Cu1 In4 Pd5 (space group P4/mmm), (110) facet, slab thickness = 9.1 Å; SOGGA; work function: 4.55 eV
C4 Hf2 Ti1 W1 (space group R3m), (11-20) facet, slab thickness = 6.3 Å; LDA; work function: 3.59 eV
NbSn2 (space group I4/mcm), (100) surface, 10.3 Å film; SCAN+rVV10; work function: 4.67 eV
Ca1 La2 Zn1 (space group P4mm), (110) facet, slab thickness = 10.3 Å; r2SCAN+SOC; work function: 2.81 eV
In1 Pd2 Rh1 Sn2 Y3 (space group Amm2), (110) facet, slab thickness = 7.1 Å; HSE06; work function: 3.48 eV
Cr1 Si1 (space group P4/nmm), (001) facet, slab thickness = 10.3 Å; SCAN+rVV10; work function: 3.97 eV [experiment: Cr1 Si1 (P213): work function 3.47 eV (298 K)]
In1 Zr5 (space group Cmmm), (010) facet, slab thickness = 6.8 Å; PBEsol; work function: 3.99 eV
Ag1 Cu3 Ni1 (space group R3m), (11-20) facet, slab thickness = 6.5 Å; r2SCAN; work function: 4.31 eV
Al1 Ba1 Ga3 (space group I4mm), (100) facet, slab thickness = 13.6 Å; WC; work function: 3.49 eV
Au2 Mg1 Sc1 Si2 (space group P-6m2), (11-20) facet, slab thickness = 6.3 Å; r2SCAN+SOC; work function: 4.33 eV
Al3 Nb1 Ti2 (space group Cmmm), (010) facet, slab thickness = 11.9 Å; optB86b-vdW; work function: 4.12 eV
Se3 Sn3 Te1 (space group P21/m), (100) facet, slab thickness = 8.8 Å; optB86b-vdW; work function: 5.07 eV
Ga3 Nb4 V1 (space group I4/mcm), (101) facet, slab thickness = 11.1 Å; r2SCAN+SOC; work function: 3.98 eV
Mo2 Nb2 Zr1, (001) film, slab thickness of about 9 Å, indexed in the ordered cell, Mo atoms nearest the surface replaced with Ta; r2SCAN; work function: 4.69 eV
Co1 Ge1 Zr2 (space group P21/m), (001) facet, slab thickness = 13.7 Å; HSE06; work function: 2.85 eV
Au4 Ca2 Mg1 Sr1 (space group R-3m), (10-10) facet, slab thickness = 7.2 Å; rMS-RPBEl; work function: 2.44 eV
Ti2MoCu (space group Fm-3m), (110) surface, 6.5 Å film; HSEsol; work function: 4.44 eV
Ga2 Ir1 Zr1 (space group Cmcm), (001) facet, slab thickness = 12.8 Å; HSE12s; work function: 4.24 eV
Ge1 Ta1 Ti1 (space group I4/mmm), (001) facet, slab thickness = 21.2 Å; PBEsol; work function: 3.69 eV
Bi2 Pd5 Sr1 (space group Immm), (001) facet, slab thickness = 5.7 Å; HSE06; work function: 4.29 eV
Ge1 Si1 Ti4 (space group P4/mcc), (101) facet, slab thickness = 9.6 Å; optB86b-vdW; work function: 3.83 eV
Pt1 Rh8, (110) film, approx. thickness: 11 Å, orientation: {100} (parent cubic basis), substitution: Ir for outermost Rh; PBEsol; work function: 5.73 eV
La6 S2 Se1 Te3 (space group C2/m), (010) facet, slab thickness = 6.4 Å; PBEsol; work function: 2.60 eV
Cu1 Pt2 Sc4 Zn1, (11-20) film, approx. thickness: 9 Å, orientation: {110} (parent cubic basis), substitution: Ni for outermost Cu; HSE06; work function: 3.63 eV
Mg1 Rh1 Zr1 (space group P4/nmm), (100) facet, slab thickness = 9.7 Å; HSE06; work function: 3.75 eV
Ge1 Rh2 (space group Pnma), (100) facet, slab thickness = 8.1 Å; PBEsol; work function: 4.58 eV
Cu1 Pt2 Ti1 (space group P4/mmm), (110) facet, slab thickness = 11.4 Å; LDA; work function: 5.08 eV
Hf5 N4 (space group I4/m), (100) facet, slab thickness = 3.5 Å; BEEF-vdW; work function: 3.10 eV
Al1 Cr2 Mn3 (space group P4/mmm), (110) facet, slab thickness = 5.9 Å; PBEsol (remark: doubtful); work function: 5.00 eV
Ag1 Ir1 Mo1 W1 (space group Pmm2), (010) facet, slab thickness = 20.2 Å; r2SCAN; work function: 4.93 eV
Zr2Zn3 (space group Fdd2), (100) surface, 9.3 Å film; r2SCAN; work function: 3.76 eV
Ag1 Cu1 Ga4 (space group P4/mmm), (101) facet, slab thickness = 13.7 Å; EV93 (remark: doubtful: the cells may differ in a second way, such as a distortion that only some of them made, so their differences needn't come from the stated change); work function: 3.69 eV